Calculated properties

With DFT (PBE), we obtain for a sheet of ordered Hf₀.₂₅Ti₀.₅Zr₀.₂₅Se₁.₇₅Te₀.₂₅ (remark: doubtful) a WF of 5.3 eV.
With DFT (PBE), we obtain for a neutral missing Cd atom (VCd) in ordered Cd₀.₅Zn₀.₅SnO₃ [R3, No. 146] (40-atom host supercell) a net spin magnetisation per cell of 2.001 μ_B and a highest spin moment of any atom of 0.186 μ_B.